DFT results

Compound & Case & Method & Remark & Apparent activation barrier, referenced to the gas-phase reactant [eV] \\
\hline
dissociation of adsorbed N$_{2}$H$_{4}$ into adsorbed NH$_{2}$NH and H on O-precovered Mo(110) (8.0 O atoms per nm²) & 1.12 nm² cell & r2SCAN+rVV10//rev-vdW-DF2 & the same calculation in rev-vdW-DF2 missed its lab check on clean surfaces' barriers; the barrier may be too high, as the path starts above the reactants' lowest state; any barrier to entering the layer is left out & -0.83 \\
the reaction CH3CH2OH* → CH2CH2OH* + H* on Ru(0001) precovered with 1.9 (EtCp) per nm² & 1.59 nm² cell & r2SCAN+rVV10//rev-vdW-DF2 & the same calculation in rev-vdW-DF2 missed its lab check on clean surfaces' barriers; any barrier to entering the layer is left out & 0.00 \\